First-principles data

Q: What does r2SCAN+rVV10 give for a freestanding Hf0.5Zr0.5O2 membrane with (111) faces and 4 cation layers, derived from the polar oIII polymorph (Pca2_1) (P_s along c, interleaved Hf and Zr atomic layers, each surface carrying 4 H2O and the positive one donating 1 H⁺ to the negative one, counts per 45 Å² cell) (remark: not checked against measurements)?
A: The mean bond length of O bound to 3 cations (at the polarization's negative face) is 2.13 Å, the mean Bader charge of O bound to 3 cations (at the polarization's negative face) is -1.32 e, the mean bond length of O bound to 4 cations (at the polarization's negative face) is 2.17 Å, the mean Bader charge of O bound to 4 cations (at the polarization's negative face) is -1.34 e, the mean bond length of OH bound to 1 cation (at the polarization's negative face) is 2.19 Å and the mean Bader charge of OH bound to 1 cation (at the polarization's negative face) is -0.69 e.

Task: estimate the r2SCAN+rVV10 result for a free-standing α-Al2O3(01-12) thin film (corundum, R-3c, 8 cation layers) (indexed using lattice parameters 4.8, 4.8 and 13.0 Å, applied biaxial strain of -2%, nothing adsorbed) (remark: not checked against measurements).
Answer: mean bond length of O bound to 3 cations (at the surface) 1.84 Å, mean Bader charge of O bound to 3 cations (at the surface) -1.64 e, mean bond length of O bound to 4 cations (at the surface) 1.90 Å and mean Bader charge of O bound to 4 cations (at the surface) -1.68 e

Task: estimate the r2SCAN+rVV10 result for a free-standing (111) film of 5 cation layers cut from polar orthorhombic (Pca21) ZrO2 (polar axis c, with 4 H2O taken up on each face per 46 Å² cell) (remark: not checked against measurements).
Answer: mean bond length of O bound to 3 cations (at the polarization's negative face) 2.11 Å, mean Bader charge of O bound to 3 cations (at the polarization's negative face) -1.32 e, mean bond length of O bound to 4 cations (at the polarization's negative face) 2.19 Å, mean Bader charge of O bound to 4 cations (at the polarization's negative face) -1.35 e, mean bond length of OH bound to 1 cation (at the polarization's negative face) 2.10 Å and mean Bader charge of OH bound to 1 cation (at the polarization's negative face) -0.68 e

Q: What does r2SCAN+rVV10 give for a (111) slab in vacuum with 5 cation layers cut from bulk rhombohedral HfO2 (space group R3) (indexed on a 5.1 × 5.1 × 5.1 Å cell, at -1.5% biaxial strain, bare, faces named by its polarization as cut) (remark: not checked against measurements; the film left that phase as it relaxed, and what it became depends on the search)?
A: The mean bond length of O bound to 3 cations (at the polarization's negative face) is 2.19 Å, the mean Bader charge of O bound to 3 cations (at the polarization's negative face) is -1.34 e, the mean bond length of O bound to 4 cations (at the polarization's negative face) is 2.18 Å and the mean Bader charge of O bound to 4 cations (at the polarization's negative face) is -1.34 e.